First-principles data

We ran MS2 on a neutral In vacancy in Heusler LiAg2In in Fm-3m (32-atom cell, from the pure elements) (remark: doubtful: it includes the strain energy of another functional's geometry) and found that its ΔEf is 1.9 eV.

When a neutral Ag vacancy (V_Ag) in AgCoAs4 in P21/c, #14 (24-atom simulation cell, with respect to the elemental phases) is calculated with GGA-PBE, the ΔEf is -0.3 eV.

When the neutral O self-interstitial (O_i) in GaInO3 in R-3, #148 (40-atom simulation cell, with respect to the elemental phases) is calculated with MACE-MPA-0+D3(BJ) (machine-learned potential), the ΔEf is 2.0 eV.

When a neutral Cl vacancy (V_Cl) (site 2 of 2) in ordered Cs0.5Rb0.5NiCl3 in P-6m2, #187 (30-atom simulation cell, with respect to the elemental phases) is calculated with r²SCAN, the ΔEf is 2.7 eV.

When a neutral Te antisite on the W site (Te_W) (next to 3 Se and 3 Te) in ordered WSe1.5Te0.5 in P3m1, #156 (24-atom simulation cell, with respect to the elemental phases) is calculated with PET-MAD-S 1.6 (machine-learned potential) (remark: doubtful: it includes the strain energy of another functional's geometry), the ΔEf is 4.3 eV.

When a neutral As-on-In antisite (site 2 of 4) in In4P3As in R3m (under +1% of biaxial strain in the (0001) plane ({111} on the underlying cubic axes), 32-atom cell, from the pure elements) is calculated with vdW-DF-C09 (remark: doubtful: it includes the strain energy of another functional's geometry), the ΔEf is 1.8 eV.

When a neutral C antisite on the N site (C_N) in NbTiCN in R3m, #160 (28-atom simulation cell, with respect to the elemental phases) is calculated with GGA-PBE, the ΔEf is 1.2 eV.

When a neutral O vacancy (V_O) (next to 2 Sc and 1 Zr) in ordered Sc2Hf0.5Zr0.5O5 in Pm, #6 (32-atom simulation cell, with respect to the elemental phases) is calculated with GGA-PBEsol, the ΔEf is 6.7 eV.

We ran PET-OMat-S (machine-learned potential) on a neutral N vacancy (V_N) in B2NP in P3m1, #156 (36-atom simulation cell, with respect to the elemental phases) and found that its ΔEf is 2.6 eV.

When the neutral Cd self-interstitial (Cd_i) in ordered CdS0.25Se0.5Te0.25 in Pm, #6 ((001) biaxial strain ε = -1% (indexed on the ordered crystal's axes), 32 atoms per cell, elemental reference states) is calculated with GGA-PBEsol, the ΔEf is 1.6 eV.

We ran GGA-PBEsol on a neutral C-on-Sn antisite in Sn2Si4C3Ge3 in Pmm2 (24-atom cell, from the pure elements) and found that its ΔEf is 3.5 eV.

When a neutral N vacancy (site 1 of 2) in β-Ge3N4 in P63/m (28-atom cell, N-rich) is calculated with r²SCAN (remark: doubtful: it includes the strain energy of another functional's geometry), the ΔEf is 3.2 eV.

When a neutral Se vacancy (V_Se) (site 4 of 7) in ordered Sn0.125Ge0.875S0.125Se0.875 in Pm, #6 (32-atom simulation cell, with respect to the elemental phases) is calculated with LDA (remark: doubtful: it includes the strain energy of another functional's geometry), the ΔEf is 1.6 eV.

When a neutral Si vacancy in SnSiGe2 in P-4m2 (32-atom cell, from the pure elements) is calculated with WC (remark: doubtful: it includes the strain energy of another functional's geometry), the ΔEf is 1.9 eV.

We ran r2SCAN+rVV10 on the neutral Te self-interstitial (Te_i) in GeBi4Te7 in P-3m1, #164 (36-atom simulation cell, with respect to the elemental phases) (remark: doubtful) and found that its ΔEf is 1.7 eV.

We ran RPBE on a neutral Ga antisite on the Te site (Ga_Te) in ordered GaTe0.25Se0.5S0.25 in P3m1, #156 (32-atom simulation cell, with respect to the elemental phases) (remark: doubtful: it includes the strain energy of another functional's geometry) and found that its ΔEf is 1.8 eV.

We ran GGA-PBEsol on a neutral Mg antisite on the Sr site (Mg_Sr) in Bi2Mg2Sr in P-3m1, #164 (30-atom simulation cell, with respect to the elemental phases) and found that its ΔEf is 2.2 eV.

We ran GGA-PBE on a neutral C antisite on the Ge site (C_Ge) in GeSi5C6 in P3m1, #156 (48-atom simulation cell, with respect to the elemental phases) and found that its ΔEf is 2.1 eV.

When a neutral Sb vacancy (V_Sb) (6-fold site) in orthorhombic antimony triselenide in Pnma, #62 (Sb-rich limit, 40-atom supercell) is calculated with PBE+D3 (remark: doubtful: it includes the strain energy of another functional's geometry), the ΔEf is 2.7 eV.

We ran LDA on a neutral Te vacancy (V_Te) (site 7 of 7) in GeBi2Sb2Te7 in P3m1, #156 (48-atom simulation cell, with respect to the elemental phases) (remark: doubtful: it includes the strain energy of another functional's geometry) and found that its ΔEf is 1.7 eV.

When a neutral Al antisite on the Mo site (Al_Mo) (next to 12 Al) in Al5CuMo2 in P4/mmm, #123 (32-atom simulation cell, with respect to the elemental phases) is calculated with MACE-MPA-0 (machine-learned potential), the ΔEf is 1.3 eV.

When a neutral Ni vacancy (V_Ni) (next to 2 Bi, 3 In, 5 Ni and 1 Sb) in BiIn2Ni6Sb in P2, #3 (30-atom simulation cell, with respect to the elemental phases) is calculated with PET-OMat-S (machine-learned potential), the ΔEf is 0.4 eV.

We ran r2SCAN+D3(BJ) on a neutral Hf vacancy (Vac_Hf) (site 1 of 2) in VTiHf2O8 in P1, #1 (36-atom simulation cell, with respect to the elemental phases) (remark: doubtful: it includes the strain energy of another functional's geometry) and found that its ΔEf is 10.1 eV.

When a neutral Pt antisite on the Mo site (Pt_Mo) in Cr3Si-type PtMo3 (Pt-rich limit, 32-atom supercell) is calculated with SCAN (remark: doubtful: it includes the strain energy of another functional's geometry), the ΔEf is -0.5 eV.

We ran r²SCAN on the neutral Si self-interstitial (Si_i) in ordered Sn0.25Ge0.125Si0.625 in Cm, #8 (32-atom simulation cell, with respect to the elemental phases) and found that its ΔEf is 3.0 eV.

We ran LDA on a neutral Zr vacancy (site 2 of 2) in HfZr2TiO8 in Pm (24-atom cell, from the pure elements) (remark: doubtful: it includes the strain energy of another functional's geometry) and found that its ΔEf is 17.4 eV.

When a neutral O vacancy (V_O) (next to 3 Nb) in ζ-niobium(V) oxide (O-rich limit, 28-atom supercell) is calculated with PW91 (remark: doubtful: it includes the strain energy of another functional's geometry), the ΔEf is 5.8 eV.

When a neutral W vacancy (V_W) (next to 4 Co and 4 W) in W2CoTa in F-43m, #216 (32-atom simulation cell, with respect to the elemental phases) is calculated with GGA-PBEsol (remark: not the ground state), the ΔEf is 2.6 eV.

When a neutral Si vacancy (V_Si) (site 5 of 7) in Sn4GeSi7 in Pm, #6 (24-atom simulation cell, with respect to the elemental phases) is calculated with PET-OMat-S (machine-learned potential), the ΔEf is 1.8 eV.

When a neutral Si vacancy (V_Si) in WGeSi in I4mm, #107 (27-atom simulation cell, with respect to the elemental phases) is calculated with MACE-MPA-0 (machine-learned potential), the ΔEf is 1.3 eV.

When a neutral Al vacancy (V_Al) in ordered Ga0.5Al0.5Sb in C2/m, #12 (32-atom simulation cell, with respect to the elemental phases) is calculated with r²SCAN (remark: doubtful), the ΔEf is 0.2 eV.

When the neutral H interstitial (H_i) in MoAl7 in Pm-3, #200 (32-atom simulation cell, with respect to the elemental phases) is calculated with GGA-PBEsol, the ΔEf is -0.1 eV.